First-principles data

transition-state theory on optB88-vdW//r2SCAN+rVV10 (no better than guessing on published processes) run on clean Cu(111) vs. methylated amorphous SiO2 as a proxy for SiOCH, with Si-CH3 and OH densities of 2.8 and 1.4 nm⁻², initial uptake of RuO4 after the inhibitor methanethiol (100 Pa; a layer with a one-molecule gap in each cell wherever it stays), p_precursor = 10 Pa (remark: r2SCAN+rVV10 missed its lab check on sticking probabilities; first steps on ideal surfaces, not a film's selectivity; one patch of a glass that a learned potential made; the slab may have a lower form; this approach missed its lab check on selectivity) finished: log10 of the ratio of the uptake rate on Cu(111) to that on SiOCH at 150 °C = 12.0